With DFT (r2SCAN), we obtain for a Zn atom (bonded to 4 O at 1.99 to 2.13 Å) in InGaZnO4 in a low-density amorphous state at 4.75 g/cm³ (non-defective cell, melt-quench realization 7) (remark: such values missed their lab check; a learned potential made the glass; the sign means little, as η is near 1) a QCC C_Q for Zn-67 of -15.3 MHz and an asymmetry parameter of the nuclear quadrupole interaction of 0.90.